Computed values

PBE run on MnSn2 (Fddd) (remark: not the ground state) finished: ρ_calc = 8.076 g/cm3, average distance from each atom to its closest neighbor = 2.786 Å, lattice parameter a = 5.445 Å, b lattice parameter = 9.552 Å, length of lattice vector c = 18.49 Å, mean Mn-site bond distance (CN = 10) = 2.806 Å
r2SCAN run on hexagonal PbGe (P63mc) finished: ρ_calc = 7.307 g/cm3, average distance from each atom to its closest neighbor = 2.739 Å, lattice parameter a = 4.468 Å, length of lattice vector c = 7.355 Å, mean Pb-site bond distance (CN = 4) = 2.744 Å